First-principles data

hexagonal Re3OsN [P63mc] was studied in DFT (r2SCAN), where its crystal density equals 20.11 g/cm³, its E_compound − E_competing phases equals 12 meV per atom, its cohesive energy per atom equals 7.19 eV per atom and its density of states at the Fermi level equals 0.36 per eV per atom. The (100) surface of orthorhombic triphosphorus pentanitride (P3N5) [Pna21] was studied in DFT (r2SCAN) (remark: may be polar), where its surface energy equals 1.37 J m⁻². tetragonal V4AlC4 [I4/m] was studied in DFT (PBEsol), where its bulk modulus B equals 243 GPa. Within r2SCAN+rVV10, NbNi3P3 [P63/mmc] is found to have a formation energy of -0.54 eV per atom. The (10-10) surface of hexagonal WFe [P63/mmc] was studied in DFT (r2SCAN), where its surface energy equals 2.85 J m⁻². Mn3Al10 [P63/mmc] was studied in DFT (r2SCAN), where its rigidity modulus equals 72 GPa and its tensile modulus equals 175 GPa. tetragonal Ca5LaCo6N6 [P-4m2] was studied in r2SCAN+DMFT at 600 K with a fixed double counting, where its minimum of the magnetic-ion character at the VBM and at the CBM (DMFT, 0 if gapless or if the gap is set by a wide band) equals 0.00 %. Within r2SCAN+U, triclinic ZnPtCrO3 [P1] is found to have a largest site-resolved magnetic moment of 2.37 μB, a saturation magnetisation μ_0M_s of 0.00 T, a Fermi-level spin polarization magnitude of 0.00 % and a FM stabilisation energy against the most favourable competing order of -49 meV per magnetic atom. Within r2SCAN+DMFT at 600 K with a fixed double counting, paramagnetic, tetragonal Ni2PdCu [P4/mmm] (double counting: fixed, bands: r2scan, kelvin: 600) is found to have a paramagnetic DMFT band gap of 0.0 eV, a largest persistent on-site moment along one axis in the paramagnetic DMFT solution of 0.33 μB and a largest instantaneous local magnetic moment along one axis from DMFT of 1.00 μB. The (10-10) surface of rhombohedral V12Cu3Ga4AlN4 [R3] was studied in DFT (PBEsol), where its surface energy equals 2.68 J m⁻². monoclinic Y2NbS5 [C2/c] was studied in r2SCAN+rVV10, where its volume equals 20.7 Å^3/atom. InTaS4 [P21/c] was studied in r2SCAN+rVV10, where its calculated E_gap equals 0.99 eV.